DFT results

crystal & symmetry & system & method & remark & defect formation energy [eV] \\
\hline
Ge$_2$Sb$_4$STe$_7$ & No. 8 & neutral antimony-on-germanium antisite defect (Sb$_\text{Ge}$) (6-fold site), 42-atom cell, μ$_i$ = μ$_i$(pure element) & DFT-HSE06 & doubtful: it includes the strain energy of another functional's geometry & 0.22 \\